Computed values

Formula	Symmetry	Case	Theory	Theoretical E<sub>g</sub> (direct) [eV]
monoclinic bismuth disulfide	C2/m, No. 12	under biaxial strain of -1% in the (001) plane	PBE+D3(BJ)	1.270